Computed values

* silicon (Si), complex of a substitutional zinc atom and an interstitial iron atom (Zn_Si–Feᵢ), charge 0, spin 2, about Cs symmetry, nucleus: Si with 4 Si at 2.34 to 2.41 Å and 1 Fe at 2.48 Å, 2.48 Å from the atom with the most spin, mean of 2 alike: PBEsol on HSE06 geometries net spin on the atom (in its Voronoi cell) 0.073 electrons